{"formula": "Nb3Ta2Mo4", "sg": "P-3m1", "xc": "DFT-PBEsol", "C44 [GPa]": 103.6, "Poisson's ratio (Voigt–Reuss–Hill average)": 0.344, "polycrystalline longitudinal sound velocity [km/s]": 5.434, "speed of sound (shear waves, polycrystal) [km/s]": 2.647, "Debye temperature from elastic constants [K]": 348.4}
{"formula": "TiIrPtAu", "sg": "Pmmm", "xc": "PBEsol+DMFT", "maximum dynamically screened moment of a d shell in the paramagnetic state [μ_B]": 0.122, "largest instantaneous d-shell moment m_inst [μ_B]": 1.564, "quasiparticle mass enhancement": 1.103}
{"formula": "AuLiCu2", "sg": "P4/mmm", "xc": "PET-OMAD-S (machine-learned potential)", "E_f [eV/atom]": -0.2}
{"formula": "ordered Hf0.8Ti0.2S1.2Se0.8", "sg": "P3m1", "case": "+1% [1-100] uniaxial strain", "xc": "r²SCAN+D3(BJ)", "average transverse strain [%]": -0.175}
{"formula": "HfInSn", "sg": "Cmcm", "xc": "SevenNet-0 (machine-learned potential)", "shear modulus (VRH average) [GPa]": 13.17, "Hill-averaged Young's modulus [GPa]": 37.54, "Poisson's ratio (Voigt–Reuss–Hill average)": 0.425, "polycrystalline longitudinal sound velocity [km/s]": 3.170, "speed of sound (shear waves, polycrystal) [km/s]": 1.146, "Debye temperature from elastic constants [K]": 136.8}
{"formula": "Ti3WCN", "sg": "Imm2", "xc": "r²SCAN+SOC", "computed bandgap energy [eV]": 0.0}
{"formula": "scandium monogermanide", "sg": "Cmcm", "xc": "optB88-vdW", "electronic density of states near the Fermi level (within about 0.2 eV) [states/eV per atom]": 0.526, "⟨v_F⟩ [10⁵ m/s]": 4.280}
{"formula": "Ta2Ge", "sg": "I4/mmm", "xc": "hybrid DFT (HSE06)", "electronic density of states near the Fermi level (within about 0.2 eV) [states/eV per atom]": 0.294, "⟨v_F⟩ [10⁵ m/s]": 7.447}